DFT results

* diamond cubic Si [Fd-3m], C interstitial defect neighboring a N interstitial defect (C_i–N_i), charge -1, Cs symmetry, local vibrational mode: the highest of 6, mainly a stretch of Si-C: DFT (r2SCAN) harmonic vibrational frequency 1157 cm⁻¹, harmonic vibrational frequency (64-site supercell, single k-point) 1160 cm⁻¹, ν̃_harm (¹⁴N → ¹⁵N at the defect's N) 1154 cm⁻¹, vibrational frequency in the harmonic approximation with the defect's C labelled as ¹³C rather than ¹²C 1123 cm⁻¹, harmonic vibrational frequency with silicon-30 substituted for silicon-28 at a site 1.77 Å from the defect's carbon atom 1155 cm⁻¹